When BiIn2Pt4SbTi4 (I-4) (+4.5% [110] uniaxial strain) is calculated with DFT (PBEsol) (remark: doubtful), the ε∞ (isotropic average) is 23.06 and the orientationally averaged refractive index in the long-wavelength limit is 4.802.

We ran r2SCAN meta-GGA on Br5ClInSr2Tl (P1) and found that its ε∞ (isotropic average) is 3.241 and its orientationally averaged refractive index in the long-wavelength limit is 1.800.

We ran DFT (PBEsol) on BaCaMo2O8 (I-4) and found that its ε∞ (isotropic average) is 3.856, its orientationally averaged refractive index in the long-wavelength limit is 1.964 and its ne − no is -0.001.

When HgPbS4Zn2 (I-42m) is calculated with DFT (PBEsol), the ε∞ (isotropic average) is 7.656 and the orientationally averaged refractive index in the long-wavelength limit is 2.767.

When BeCd2Te3 (P3m1) (+2.4% biaxial strain in the (0001) plane, other dimensions held) is calculated with DFT (PBEsol) (remark: doubtful), the ε∞ (isotropic average) is 8.497 and the orientationally averaged refractive index in the long-wavelength limit is 2.915.

We ran DFT (PBEsol) on KS2SeSn (P1) and found that its ε∞ (isotropic average) is 5.964 and its orientationally averaged refractive index in the long-wavelength limit is 2.442.

When AsP3Pd2Rb4 (Pm) is calculated with r2SCAN meta-GGA (remark: doubtful), the ε∞ (isotropic average) is 6.437 and the orientationally averaged refractive index in the long-wavelength limit is 2.537.

When HfZr2SiO8 (I-42m) is calculated with r2SCAN meta-GGA, the ε∞ (isotropic average) is 4.526, the orientationally averaged refractive index in the long-wavelength limit is 2.127 and the ne − no is -0.076.